DFT results

ordered WSe0.5Te1.5 [P3m1], -2.4% uniaxial strain along [11-20] by rev-vdW-DF2 => calculated band-gap energy 0.68 eV
Li2TiWO6 [Pmm2] by HSE06 hybrid DFT => calculated band-gap energy 2.49 eV
Ga3Al3P5As [Pmm2], -0.5% uniaxial strain along [100] by HSE06@PBE => calculated band-gap energy 2.08 eV
MoZrSe4 [P-6m2], -1% biaxial strain in the (0001) plane by MS2 => calculated band-gap energy 0.00 eV
β-FeB [Pnma], +1.6% biaxial strain in the (001) plane by BLYP => calculated band-gap energy 0.00 eV; vs measured: unstrained FeB (Pnma): band gap 0 eV (a metal, no gap)
Mo3VS8 [Pmm2] by GFN1-xTB (tight binding) (remark: doubtful: it relaxed to a cell whose proportions differ from the given one's by over 8%) => calculated band-gap energy 0.00 eV
rock-salt CsF, +3% biaxial strain in the (001) plane by DFT (PBEsol) => calculated band-gap energy 5.15 eV; vs measured: unstrained CsF (Fm-3m): band gap 10.0 eV
ordered AlP0.5As0.5 [P-4m2], +1.5% shear strain between [001] and [110] by GW (G₀W₀@PBE) => calculated band-gap energy 2.07 eV